Computed values

Formula, Space group, Case, Theory, Remark, Result
InZrTi, I4mm, -, PBEsol+DMFT, -, maximum long-time d-shell magnetic moment in the paramagnetic phase 0.199 Bohr magnetons; highest instantaneous on-site magnetic moment of the d electrons 1.664 Bohr magnetons; QP mass enhancement 1.169
NaCrTiS4, Cm, at 10 GPa, PBEsol+DMFT, -, maximum long-time d-shell magnetic moment in the paramagnetic phase 2.928 Bohr magnetons; highest instantaneous on-site magnetic moment of the d electrons 3.183 Bohr magnetons
RuLiAs2O6, R3, -, PBEsol+DMFT, not the ground state, maximum long-time d-shell magnetic moment in the paramagnetic phase 2.386 Bohr magnetons; highest instantaneous on-site magnetic moment of the d electrons 2.689 Bohr magnetons
NiCrP, P-62m, -, PBEsol+DMFT, -, maximum long-time d-shell magnetic moment in the paramagnetic phase 2.348 Bohr magnetons; highest instantaneous on-site magnetic moment of the d electrons 2.942 Bohr magnetons
MnNi, Pmmn, -, PBEsol+DMFT, -, maximum long-time d-shell magnetic moment in the paramagnetic phase 1.216 Bohr magnetons; highest instantaneous on-site magnetic moment of the d electrons 2.367 Bohr magnetons; QP mass enhancement 2.281
V2TiN, P4/nmm, -, PBEsol+DMFT, -, maximum long-time d-shell magnetic moment in the paramagnetic phase 0.327 Bohr magnetons; highest instantaneous on-site magnetic moment of the d electrons 1.915 Bohr magnetons; QP mass enhancement 1.339
A15 V3Si, -, -, PBEsol+DMFT, -, maximum long-time d-shell magnetic moment in the paramagnetic phase 0.290 Bohr magnetons; highest instantaneous on-site magnetic moment of the d electrons 1.873 Bohr magnetons; QP mass enhancement 1.302
ZnCo2ZrHf, Imm2, -, PBEsol+DMFT, -, maximum long-time d-shell magnetic moment in the paramagnetic phase 0.134 Bohr magnetons; highest instantaneous on-site magnetic moment of the d electrons 1.421 Bohr magnetons; QP mass enhancement 1.194
TiMo2Pt, P42/mmc, -, PBEsol+DMFT, -, maximum long-time d-shell magnetic moment in the paramagnetic phase 0.185 Bohr magnetons; highest instantaneous on-site magnetic moment of the d electrons 1.786 Bohr magnetons; QP mass enhancement 1.155
AlZnFe3Ca, P2/m, -, PBEsol+DMFT, -, maximum long-time d-shell magnetic moment in the paramagnetic phase 1.851 Bohr magnetons; highest instantaneous on-site magnetic moment of the d electrons 2.341 Bohr magnetons
MoCr3Nb2, R-3m, biaxially strained by -0.5% in the (0001) plane, PBEsol+DMFT, -, maximum long-time d-shell magnetic moment in the paramagnetic phase 0.316 Bohr magnetons; highest instantaneous on-site magnetic moment of the d electrons 2.021 Bohr magnetons; QP mass enhancement 1.261
WNbGe2Si2, C2/m, -, PBEsol+DMFT, -, maximum long-time d-shell magnetic moment in the paramagnetic phase 0.081 Bohr magnetons; highest instantaneous on-site magnetic moment of the d electrons 1.711 Bohr magnetons; QP mass enhancement 1.035
Sc2Co3Ga, R-3m, at 10 GPa, PBEsol+DMFT, -, maximum long-time d-shell magnetic moment in the paramagnetic phase 0.235 Bohr magnetons; highest instantaneous on-site magnetic moment of the d electrons 1.427 Bohr magnetons; QP mass enhancement 1.360
Au2Nb3Ti3, R32, -, PBEsol+DMFT, -, maximum long-time d-shell magnetic moment in the paramagnetic phase 0.101 Bohr magnetons; highest instantaneous on-site magnetic moment of the d electrons 1.774 Bohr magnetons; QP mass enhancement 1.153
Al2Co3V, P4/mmm, "uniaxial [001] strain of +2.4%, laterally clamped", PBEsol+DMFT, -, maximum long-time d-shell magnetic moment in the paramagnetic phase 0.453 Bohr magnetons; highest instantaneous on-site magnetic moment of the d electrons 1.896 Bohr magnetons; QP mass enhancement 1.662
TiGe, Cmcm, in the unit cell of ZrGe, PBEsol+DMFT, -, maximum long-time d-shell magnetic moment in the paramagnetic phase 0.174 Bohr magnetons; highest instantaneous on-site magnetic moment of the d electrons 1.654 Bohr magnetons; QP mass enhancement 1.228